reconstructed, initially unterminated m-HfO2(001) with S substituting for O (11.4 per nm²), recoil ejection of Hf from the surface, kick along the outward normal to the Hf atom, which has 2 Hf-O and 5 Hf-S bonds to the surface and lies 1.36 Å below the highest atom, 1.06 nm² cell at 0 K | r²SCAN | mean length of its Hf–O bonds with the surface prior to the kick: 2.12 Å | mean length of its Hf–S bonds with the surface prior to the kick: 2.62 Å | pre-kick Bader charge of the kicked Hf: 2.30 e | average Bader charge on the bonded O neighbours prior to recoil: -1.30 e | average Bader charge on the bonded S neighbours prior to recoil: -1.10 e